First-principles data

germanium (100) surface (2×1) whose dimers each carry one hydrogen atom and one OH group, with all the groups on the same side of the row, C atom (in C5H2F6O2; bonded to 2 C and O) of reacted hexafluoroacetylacetone (enol) (turned into C5H3F6O3 (with OH from the slab, on Ge)), coverage 0.78 per nm² by r²SCAN on r²SCAN+rVV10 geometries (remark: other products may be lower) → Bader charge of C (ground state) 0.61 e
TiSi2 (titanium disilicide) (Cmcm, orthorhombic), vacancy-mediated migration of Re, on Ti's site, paired with a vacancy of Ti, axes a < c < b by PBEsol on r²SCAN geometries (remark: not checked against measurements; an upper bound; activation energies built on it missed their lab check) → migration barrier (along [001]) 4.78 eV, upper bound on the migration barrier (within the (010) plane) 5.60 eV, upper bound on the migration barrier (in all three dimensions) 7.08 eV, top of the highest hop in which the guest moves (above the lowest guest-vacancy pair) 4.24 eV
otherwise H-covered Si(110), reaction Ga(CH3)2* + H* → GaCH3* + CH4(g) (elimination from an adsorbed fragment; the group's CH3 leaves with the other site's H) at two bonded surface atoms (Ge-Ga(CH3)2 and Ge-H), 1.25 nm² cell by rev-vdW-DF2//r²SCAN+rVV10 (remark: not checked against measurements) → reaction energy (to the separated products) 0.52 eV, reaction energy (to the separated products, at the best site found) 0.45 eV, reaction energy (to the adsorbed products, before desorption) 0.37 eV, desorption energy of the gaseous product 0.15 eV
O vacancy near the interface of SiO2 on polar Al0.25Ga0.75N surfaces, 5.9 Å into the amorphous SiO2 from interface 1, the metal face, (0001), of Al0.25Ga0.75N against SiO2, total charge +1, reaction: among the atoms of Si-H-Si, a step that breaks O-Si and Si-H and forms Ga-O and O-H by HSE (remark: one path at one site in one model; may include a change elsewhere in the stack; not checked against measurements) → reaction energy (final less initial state) 3.19 eV
AlN (aluminum nitride), Al-site B complexed with a vacant N site, charge 0, Cs symmetry by RPBE at r²SCAN's lattice → mean distance from B to 3 N neighbours (for the defect's B) 1.610 Å
CHCHCHCHC(ads) → CHCHCH(ads) + CHC(ads) on Mo5Si3(110) with Si termination by r²SCAN+rVV10//rev-vdW-DF2 (remark: the same calculation in rev-vdW-DF2 missed its lab check) → activation barrier from the adsorbed reactant 1.38 eV
a-InGaZnO (In:Ga:Zn = 1:3:2), O atom (bonded to 1 In and 2 Ga; 2.52 Å from the defect) at interstitial H (charge -1; as H on metal; nearest metals Zn at 1.8 Å, In at 2.0 Å, Zn at 2.6 Å, Ga at 2.8 Å and Ga at 2.9 Å) by r²SCAN (remark: not checked against measurements; a learned potential made the glass; usually not the lowest form at this charge; without the cell's charged background, about 0.2 eV higher per unit of positive charge; with the core hole its sign may differ) → initial-state O 1s binding-energy shift (relative to its element's mean in the defect-free film) -0.06 eV, initial-state O 1s binding-energy shift (relative to the same atom without the defect) -0.26 eV
4H-SiC (P63mc), Sc on Si's site next to Sc on Si's site, on the quasi-cubic site of Si and the quasi-cubic site of Si, net spin 0 μB at charge 0 and 1 μB at charge -1, in a metastable form at charge -1 by r²SCAN (remark: the spin is unsure; may be a broken-symmetry spin state) → mass-weighted displacement ΔQ between the charge states (0/-1) 0.97 amu^½ Å, largest displacement of an atom between the charge states (0/-1) 0.11 Å
HF2⁻-mediated Si–Ge bond scission in the SiGe model cluster Si(GeH3)(OH)F-GeH3 in water, 3 further explicit waters, etchant at 1 mol/L, associative path by PBE0-D3(BJ)/SMD//B3LYP-D4 (remark: this method missed its lab check; the vibrations don't confirm a saddle) → Gibbs energy of the second transition state relative to the separated reactants (Si-Ge breaks, 25 °C) 43.4 kJ/mol
H-precovered InN(0001), reaction site excepted, reaction CH3* + H* → CH4(g) (recombinative desorption) at two neighbouring top atoms (In-CH3 and In-H), H on three top atoms in four, 1.30 nm² cell by r²SCAN+rVV10 (remark: not checked against measurements) → reaction energy (to the separated products) 0.44 eV
monoclinic gallium oxide, Ga-site Nb, on the Ga site with 6 O neighbours at a mean 2.00 Å, net spin 0 μB at charge +2 and 1 μB at charge +1 by DD-r²SCAN → transition level above valence band (+2/+1) 3.61 eV, transition level below conduction band (+2/+1) 1.93 eV
reaction Ru(cymene)(tmm)* → Ru(cymene)* + tmm* on Ru(0001) precovered with 3.8 NH per nm², 1.59 nm² cell, cymene: p-cymene, tmm: trimethylenemethane by harmonic transition-state theory on optB88-vdW//rev-vdW-DF2 (remark: the same calculation in rev-vdW-DF2 missed its lab check on clean surfaces' barriers; the path may rise further; only an estimate, as no saddle converged; may be too fast, as any rise to the separated fragments isn't counted) → log10 of the forward rate constant in s⁻¹ (200 °C) -0.1, log10 of the forward rate constant in s⁻¹ (300 °C) 2.2, log10 of the forward rate constant in s⁻¹ (400 °C) 3.8, log10 of the reaction probability per collision from the gas (300 °C, if the layer doesn't block it) -7.9
gas-phase dissociative ionization e⁻ + PH(NEt2)2 → P(NEt2)2 + H⁺ + 2 e⁻ by B2GP-PLYP-D3(BJ)//ωB97X-D3(BJ) (remark: not checked against measurements) → thermochemical threshold energy at 0 K 16.68 eV
non-crystalline In-Ga oxide of metal composition In:Ga = 2:1, In atom (bonded to 6 O; 3.51 Å from the defect) at interstitial H (charge -1; as a hydroxyl; nearest metals In at 2.4 Å, In at 2.5 Å, In at 2.5 Å, In at 2.9 Å and Ga at 3.2 Å) by r²SCAN (remark: not checked against measurements; a learned potential made the glass; it may ionize in a larger cell; metals trap two of the electrons, and in HSE06 such forms are almost never as stable as charge +1; includes a lasting rearrangement of the glass; without the cell's charged background, about 0.2 eV higher per unit of positive charge; with the core hole its sign may differ) → initial-state In 1s binding-energy shift (relative to its element's mean in the defect-free film) 0.06 eV, initial-state In 1s binding-energy shift (relative to the same atom without the defect) 0.21 eV
TS2 for Ta–O bond cleavage in TaO(OH)2-OTaO(OH)2 (Ta2O5 cluster model) by aqueous HF2⁻, 1 further explicit water, etchant at 1 mol/L, a path on which the metal first binds the new group; at this point: Ta-F forms and H transfer by ωB97M-V/SMD//B3LYP-D4 → Ta-O Wiberg bond order (bond to the leaving group) 1.08, intrinsic atomic orbital charge on the central Ta 2.06 e, intrinsic atomic orbital charge on the leaving O -0.81 e, Ta-F Wiberg bond order (forming bond) 0.05
the aqueous cleavage of the Si-N bond of Si(NHSiH3)2F-NHSiH3 (a cluster model of silicon nitride) by HF with H3PO4, 3 further explicit waters, etchant at 1 mol/L, its parts already together, associative path by ωB97M-V/SMD//B3LYP-D4 (remark: this method missed its lab check; the change with temperature is unreliable; another of the molecules may react from a side branch more easily; rough, as its top isn't a saddle; ωB97M-V's Si-N barriers are far below those from measured etch rates) → Gibbs energy barrier at 80 °C (largest rise from the reactants or any minimum reached first) 49.9 kJ/mol, log10 of the Eyring rate per bond in s⁻¹ (80 °C, 1 mol/L of preassociated etchant) 5.5, Gibbs energy barrier at 160 °C (largest rise from the reactants or any minimum reached first) 66.1 kJ/mol, log10 of the Eyring rate per bond in s⁻¹ (160 °C, 1 mol/L of preassociated etchant) 5.0